First-principles data

According to r²SCAN, the (110) surface plane of monoclinic Al₄MgO₇ (space group C2/c) (terminated by O over Al, from the bulk band edges) has an electron affinity of 2.06 eV. At the HSE06 level, a S atom occupying a P lattice site complexed with a Si atom occupying an In lattice site in indium phosphide shows a binding energy (positive if they attract) (S_P(+1) + Si_In(+1) → S_P–Si_In(+2)) of -0.62 eV and a binding energy (positive if they attract) (S_P(+1) + Si_In(+1) + e⁻ → S_P–Si_In(+1)) of -0.60 eV. At the r2SCAN with HSE06 band edges level, a Mg atom occupying a Tb lattice site in tetragonal terbium phosphate (remark: further charges may be stable; 4f levels left out) shows a transition level above valence band (0/-1) of 1.36 eV and a transition level below conduction band (0/-1) of 6.52 eV. According to RPA+ on r2SCAN's orbitals, Sn migration by the vacancy mechanism in Ga2O3 (β-phase, on Ga's site, paired with a vacancy of Ga, charge -2) (remark: r2SCAN's barrier changed by -0.33 eV from the smaller supercell to the larger, so it may not be converged in the cell's size; this method missed its lab check) has a migration barrier (along [0 1 0]) of 2.85 eV. At the r2SCAN+rVV10 with HSE06 band edges level, a Se atom occupying a Te lattice site in rhombohedral indium monotelluride (space group R3̄m) (defect formation energy minimized over growth conditions) shows a formation energy with Fermi level in mid gap of 0.09 eV. According to r²SCAN, a self-trapped hole (STH) in cubic Cu₃Sb₄Tb₃ (space group I4̄3d) (remark: no self-trapped carrier was found) has a trapping energy of 0.00 eV. At the r2SCAN with HSE06 band edges level, a Eu atom occupying an In lattice site in tetragonal CuInMg₂S₄ (space group I4̄2m) shows a zero phonon line (hole capture at charge -1) of 1.58 eV, a relaxation energy (hole capture at charge -1) of 0.15 eV, an emission peak if radiative (hole capture at charge -1) of 1.43 eV and an emission width at 300 K (hole capture at charge -1) of 0.21 eV. At the HSE06 level, the (110) surface plane of orthorhombic AgNb₃O₈ (space group Ibam) (terminated by O over O and 2 O, from the bulk band edges) shows an ionization energy of 8.42 eV.